Calculated properties

orthorhombic Br$_4$Cs$_2$Zn in #62 was studied in r2SCAN+rVV10, where its average Bader volume of Cs equals 39.4 Å³, its average Bader volume of Zn equals 13.5 Å³ and its average Bader volume of Br equals 41.2 Å³.